Computed values

Within r²SCAN on HSE06 geometries, the Y_Hf-Y_Hf associate in monoclinic HfO2 (P21/c) (charge -1, spin 1/2, about C1 symmetry, nucleus: O with 2 Hf at 2.00 to 2.09 Å and 1 Y at 2.17 Å, 2.82 Å from the atom with the most spin) (remark: a lower, rearranged state exists; in a test radical the isotropic part was over 25% off the all-electron value) is found to have an isotropic ¹⁷O hyperfine coupling a of -7.80 MHz and an axial ¹⁷O hyperfine coupling b (A∥ = a + 2b) of -6.93 MHz.